Relaxed structures from a DFT study of these cases:
- bulk wurtzite Ga0.67Sc0.33N; ordered alloy with zigzag chains of the rarer cation, stress-free
- bulk hcp Re; stress-free
- a shorted capacitor of wurtzite Ga0.67Sc0.33N (0001) between Re(0001) electrodes; 8 cation planes thick, ordered alloy with zigzag chains of the rarer cation, hcp Re strained to fit the film, single domain

They can include metastable forms, forms that only their symmetry keeps from distorting, and reference structures, such as a clean host or a free molecule. Many lattices were held, and may come from another functional. Learned potentials proposed many of the starting structures, and made any amorphous part.

A periodic stack of film and electrode (16 Ga, 24 N, 24 Re and 8 Sc atoms), relaxed in r2SCAN+rVV10 with its third lattice vector free:
72
Lattice="5.7246 0 0 -2.8623 4.9581 0 -0.6499 1.4061 33.7454" pbc="T T T"
Ga 2.671 1.628 0.039
Sc 5.564 0.161 0.094
N 2.982 1.808 1.907
N 0.139 3.108 1.902
N 2.728 4.948 2.212
Sc -0.891 4.907 2.371
Ga -0.953 1.691 2.655
Ga 1.909 3.244 2.651
N -0.829 4.944 4.55
N 4.695 1.771 4.565
N 1.839 3.168 4.567
Sc 2.849 4.948 5.041
Ga 2.86 1.643 5.186
Ga 0.002 3.291 5.187
N 2.928 1.724 7.127
N 0.067 3.204 7.128
N 2.789 4.945 7.183
Ga 4.776 1.658 7.742
Ga 1.916 3.27 7.74
Sc -0.913 4.944 7.733
N 4.705 1.732 9.696
N 1.844 3.201 9.695
N -0.88 4.946 9.846
Ga 2.867 1.677 10.343
Ga 0.006 3.257 10.339
Sc 2.806 4.946 10.326
N 2.938 1.743 12.288
N 0.076 3.195 12.286
N 2.787 4.949 12.445
Ga 4.769 1.684 12.938
Ga 1.905 3.256 12.938
Sc -0.887 4.948 12.899
N 4.701 1.755 14.878
N 1.838 3.183 14.877
N -0.855 4.947 15.029
Sc 2.802 4.947 15.444
Ga 2.879 1.685 15.539
Ga 0.017 3.252 15.543
N 2.94 1.758 17.487
N 0.08 3.176 17.492
N 2.737 4.945 17.538
Sc -0.937 4.949 18.048
Ga 4.777 1.653 18.197
Ga 1.919 3.278 18.197
Re 2.161 4.927 20.517
Re 3.465 2.416 20.569
Re 0.596 2.463 20.57
Re -0.743 4.916 20.717
Re 2.075 3.294 22.615
Re 0.699 5.748 22.64
Re -2.228 5.757 22.641
Re -0.803 3.232 22.651
Re 0.654 2.487 24.891
Re 3.495 2.492 24.917
Re -0.772 4.967 24.887
Re 2.073 4.957 24.915
Re -0.783 3.328 26.989
Re 2.076 3.313 27.025
Re -2.212 5.796 26.983
Re 0.622 5.784 27.021
Re 3.531 2.477 29.222
Re 2.1 4.978 29.239
Re 0.576 2.429 29.256
Re -0.867 4.93 29.271
Re 2.042 3.308 31.229
Re 0.592 5.765 31.312
Re -0.703 3.37 31.401
Re -2.135 5.86 31.437
N 3.479 2.49 32.527
N 2.011 4.872 32.571
Ga -0.662 4.637 33.675
N -1.679 6.268 33.731
